Crystal  Case  Functional  Remark  Shortest bond from adsorbate O to surface La [Å]  Largest change in O-H bond length on adsorption [Å]
OH on the fluorinated hexagonal La2O3(0001) surface (F coverage 15.0 per nm²)  molecular adsorbate, areal density 0.83 nm⁻²  r2SCAN+rVV10  one of several forms of this termination; the surface is metastable, as it has a lower form; a bond of the surface opens  2.49  -0.010